crystal  space group  system  theory  remark  result
ordered MgTe₀.₅Se₀.₅  Cm  Te vacancy, 2a site at (0.67, 0, 0.53)  HSE06  -  transition level above valence band (+2/0) 1.60 eV; transition level below conduction band (+2/0) 1.41 eV; transition level above valence band (0/-1) 2.93 eV; transition level below conduction band (0/-1) 0.09 eV
Li8N2Te  I41md  N vacancy, in the growth that favours it most  r2SCAN with HSE06 band edges  -  formation energy with Fermi level at valence band top (charge +3) -2.00 eV; formation energy with Fermi level at valence band top (charge +2) -1.85 eV; formation energy with Fermi level at valence band top (charge +1) -0.87 eV; formation energy with Fermi level at valence band top (charge 0) 2.04 eV; formation energy with Fermi level at valence band top (charge -1) 5.44 eV; formation energy with Fermi level at valence band top (charge -2) 9.07 eV
(101̄1)-oriented Ta₄GaC₃ surface  P6₃/mmc  Ta-terminated, with C (out of TaC), Ga (out of TaGa), Ta (out of TaGa), Ta, Ta, C, C, TaC, TaGa, C, Ta (out of TaGa) and Ta beneath and, on the other side, terminated by Ga (out of TaGa), with Ta, Ta, C, TaC, Ga (out of TaGa), C, Ta (out of TaGa), Ta, Ta (out of TaC), Ta, C, C, C and TaC beneath  r2SCAN  -  mean surface energy 2.42 J/m²; mean tensile surface stress averaged over directions 3.5 N/m
BiMn(AsO₄)₂  I4̄m2  -  r2SCAN+U  -  magnetisation 0.36 T; spin polarisation at Fermi level 35 %
SrB₂H₆  R3m  -  r2SCAN+rVV10  -  calculated band gap 4.83 eV
(101)-oriented beta′-TaRu surface  -  TaRu-terminated, with TaRu beneath  r2SCAN  -  tensile surface stress averaged over directions 3.3 N/m
(110)-oriented NaCu(SO₄)F surface  C2/c  O-terminated, with Na beneath  r2SCAN  -  moment within spheres of topmost atoms (Cu) 0.71 μB
3C-aluminium nitride  -  N antisite on the Al site  r2SCAN with HSE06 band edges  -  zero phonon line (hole capture at charge 0) 2.40 eV; relaxation energy (hole capture at charge 0) 1.20 eV; mean phonon energy (hole capture at charge 0) 46 meV; lower bound on the Huang Rhys factor (hole capture at charge 0) 25.8; classical barrier to nonradiative capture (hole capture at charge 0) 0.30 eV; emission peak if radiative (hole capture at charge 0) 1.20 eV
(100)-oriented silver indium disulfide surface  Pna2₁  AgInS₂-terminated, with AgInS₂ and AgInS₂ beneath  r2SCAN  -  surface energy 0.44 J/m²
(112̄0)-oriented Ba₃GdInS₆ surface  R3̄c  terminated by 2 Ba, with 2 S beneath, from the bulk band edges  r2SCAN+rVV10  -  electron affinity 1.48 eV
(011)-oriented CuMnCrO₄ surface  Imma  Cu-terminated, with 3 O beneath  r2SCAN  -  work function 5.86 eV
β-indium(II) selenide  -  Br-on-Se substitution, under the most favorable growth conditions for the defect  r2SCAN+rVV10 with HSE06 band edges  -  formation energy with Fermi level in mid gap 0.59 eV
indium gallium zinc oxide  P2/m  N-on-O substitution neighboring a Ga vacancy, ordered alloy  PBE0  the host may rearrange around N_O–v_Ga(+1); the host may rearrange around N_O–v_Ga(0)  transition level above valence band (+1/0) 2.73 eV
Sr2SnO4  Cmce  Li on Sr's site  r2SCAN with HSE06 band edges  -  transition level above valence band (0/-1) 1.17 eV; transition level below conduction band (0/-1) 3.44 eV
zirconium trisulphide  P2₁/m  F-on-S substitution, 2e site (0.74, 0.25, 0.45)  DD-RSH-CAM  -  transition level above valence band (+1/0) 2.12 eV; transition level below conduction band (+1/0) 0.12 eV
(101̄2)-oriented PtZn₂Ga surface  P6₃/mmc  PtZn-terminated, with Zn₂Ga₂ beneath  r2SCAN  -  tensile surface stress averaged over directions 1.9 N/m
(101̄0)-oriented LaZn₅ surface  P6/mmm  Zn-terminated, with 2 Zn beneath  r2SCAN  -  work function 4.13 eV
(101)-oriented orthorhombic trichromium dicarbide surface  -  C-terminated, with Cr, Cr and CrC beneath  r2SCAN  -  moment within spheres of topmost atoms (Cr) 1.55 μB
(110)-oriented Sr₃Cu₂O₅ surface  Immm  terminated by half a layer of O, with Sr₃Cu₂O₃ beneath, from the bulk band edges  r2SCAN  -  ionization potential 4.50 eV
ferroelectric LiNbO3  R3c  In on Li's site  r2SCAN with HSE06 band edges  further charges may be stable  unpaired electrons (charge +2) 0.00; unpaired electrons (charge +1) 1
GdAl₀.₂₅Ti₀.₇₅O₃  Pnma  random-alloy phase  r2SCAN+U  -  mixing energy 12.8 meV/atom; interaction parameter 0.342 eV per shared site; net spin moment 1.25 μB/atom; density 7.14 g/cm³; volume above Vegard's law 0.4 %
Sr₅Ir₃O₁₂  P6̄2m  -  r2SCAN  -  nearest neighbours (Ir–O) 1.95 Å; nearest neighbours (Sr–O) 2.49 Å
thortveitite-type scandium digermanate  -  Ge antisite on the Sc site  r2SCAN with HSE06 band edges  The perfect crystal gains by a distortion that a defect or a carrier set off in another calculation, so it is probably unstable at 0 K, and these numbers are for the undistorted form  transition level above valence band (+1/-1) 4.05 eV; transition level below conduction band (+1/-1) 2.28 eV
ordered Hf₀.₅Zr₀.₅O₂  P4̄m2  self-localized hole  r2SCAN  -  trapping energy 0.71 eV; level above valence band 2.46 eV; distortion energy 1.75 eV